DFT results

As at a substitutional site next to C at a substitutional site in diamond-cubic germanium (defect charge -1, lattice constants taken from experiment) was studied in DFT-r2SCAN (remark: such values missed their lab check; one k-point can split like atoms by about 0.3 eV), where its Ge 2p binding-energy shift from the defect-free crystal in the initial-state approximation (average of 3 atoms 2.6 Å from the defect center) equals -0.19 eV, its Ge 2p binding-energy shift from the defect-free crystal in the initial-state approximation (average of 3 atoms 3.4 Å from the defect center) equals -0.09 eV, its Ge 2p binding-energy shift from the defect-free crystal in the initial-state approximation (average of 5 atoms 3.9 Å from the defect center) equals -0.12 eV, its Ge 2p binding-energy shift from the defect-free crystal in the initial-state approximation (average of 3 atoms 4.7 Å from the defect center) equals -0.38 eV, its Ge 2p binding-energy shift from the defect-free crystal in the initial-state approximation (average of 2 atoms 4.9 Å from the defect center) equals -0.23 eV and its Ge 2p binding-energy shift from the defect-free crystal in the initial-state approximation (average of 3 atoms 5.4 Å from the defect center) equals -0.25 eV. Within DFT-r2SCAN, interstitial O paired with Mo substituting for Al in CuAl2 (copper dialuminide) [I4/mcm] (θ phase structure, 96-site supercell, 2.24 Å apart, sharing no host neighbours, O beside 3 Al) is found to have a relaxation volume change ΔV_rel on pairing of 2.6 Å3, a maximum host-atom displacement of 0.22 Å, a partial charge on molybdenum from Bader analysis of -0.30 e, a nearest Mo–Cu separation of 2.60 Å, a distance of the molybdenum atom from its nominal lattice position of 0.31 Å and a partial charge on oxygen from Bader analysis of -1.72 e. polar Pca2₁ ZrO2 with cation-site fractions of 6.25% Gd and 6.25% Nb (zero stress, single Zr28Gd2Nb2O64 SQS cell, homogeneous polarization switching with polar and spacer layers interchanged) was studied in r²SCAN+rVV10 (remark: 4f levels left out), where its V_TS per cation equals 34.31 Å3 and its theoretical energy gap (at the transition state) equals 3.63 eV. Within RPBE//r²SCAN+rVV10, the reaction Zn(C2H5)* + F* + C2H6(g) → Zn(C2H5)2* + HF(g) at a top Zn atom (originally bonded to 4 F and 1 O) on fluorinated w-ZnO(10-10) (11.9 F/nm²) (simulation cell with a 1.34 nm² cross-section parallel to the surface) (remark: not checked against measurements; a state may be metastable; the surface is metastable, as it has a lower form) is found to have a reaction energy for uptake of the ligand of 1.62 eV.